Simulation summary

clean In₂O₃(111) slab with the bixbyite structure, reaction In(OiPr)* + iPrOH(g) → In(OiPr)2* + H* (on O) at a top In atom (originally bonded to 5 O), 1.78 nm² cell
functional: HSE06-D3(BJ)//r²SCAN+rVV10
remark: not checked against measurements; a state may be metastable
reaction energy of the ligand's uptake: -0.88 eV

β-ZrF₄ (-111) surface, reaction ZrH3* + F* + H2(g) → ZrH4* + HF(g) at a top Zr atom (originally bonded to 6 F), 1.80 nm² cell
functional: rev-vdW-DF2//r²SCAN+rVV10
remark: not checked against measurements
reaction energy of the ligand's uptake: 1.38 eV

GaF3(01-12) at its sixfold site, reaction GaBr* + F* + SiBr4(g) → GaBr2* + SiFBr3(g) at a top Ga atom (originally bonded to 6 F), 2.01 nm² cell
functional: rev-vdW-DF2//r²SCAN+rVV10
remark: not checked against measurements; a state may be metastable
reaction energy of the ligand's uptake: -0.52 eV

ScF₃(100) at its fivefold site, reaction Sc(N2H4)* + N2H4(g) → Sc(N2H4)2* at a top Sc atom (originally bonded to 5 F), 1.62 nm² cell
functional: rev-vdW-DF2//r²SCAN+rVV10
remark: not checked against measurements; a state may be metastable; includes a rearrangement of the surface
reaction energy of the ligand's uptake: -0.90 eV

surface-chlorinated monoclinic HfO₂(-111) (Cl coverage: 9.2 atoms/nm²), reaction Hf* + Cl* + H2O(g) → Hf(OH)* + HCl(g) at a top Hf atom (originally bonded to 4 O and 3 Cl), 1.31 nm² cell
functional: RPBE//r²SCAN+rVV10
remark: not checked against measurements; a state may be metastable; includes the strain of a crowded layer; may include a rearrangement of the surface
reaction energy of the ligand's uptake: -1.23 eV

SnF₄(001) slab, reaction Sn(tfac)2* + F* + Htfac(g) → Sn(tfac)3* + HF(g) (tfac = trifluoroacetylacetonate) at a top Sn atom (originally bonded to 6 F), 1.65 nm² cell
functional: RPBE//r²SCAN+rVV10
remark: not checked against measurements; a state may be metastable; crowded by its periodic images
reaction energy of the ligand's uptake: 1.79 eV

fluorinated monoclinic ZrO2(-111), with 18.0 F per nm², reaction Zr* + CO(g) → Zr(CO)* at a top Zr atom (originally bonded to 6 F; already out on the surface, 6.4 Å from its lattice site), in a rebuilt form of the surface, 1.33 nm² cell
functional: rev-vdW-DF2//r²SCAN+rVV10
remark: not checked against measurements; a state may be metastable; the surface has many rebuilt forms, and lower ones may exist; the surface is metastable, as it has a lower form
reaction energy of the ligand's uptake: -0.42 eV

LaCl3(10-10), reaction La* + Cl* + H(Me2amd)(g) → La(Me2amd)* + HCl(g) (Me2amd = N,N'-dimethylacetamidinate) at a top La atom (originally bonded to 8 Cl), 1.96 nm² cell
functional: r²SCAN+rVV10
remark: not checked against measurements
reaction energy of the ligand's uptake: 0.53 eV